Calculated properties

According to hybrid DFT (HSE06), Ga3BAs4 in P-4m2 has a wavenumber of the lowest-lying optical phonon at the Brillouin zone centre (negative if imaginary) of 70.95 cm⁻¹. At the DFT-PBEsol level, Ca4PAsBr2 in P2/m (remark: doubtful) shows a m_e* of 0.44 m₀. At the DFT-PBEsol level, ZnCu2SiTe4 in I-4 shows a volume of 25.9 Å3/atom. At the DFT-PBEsol level, Pb2Sn2Se2STe in Cm (+3% biaxial strain in the (001) plane) (remark: doubtful: differences from other cells or methods may come from unequal k-meshes, smearings or other settings) shows a wavenumber of the lowest-lying optical phonon at the Brillouin zone centre (negative if imaginary) of -50.87 cm⁻¹.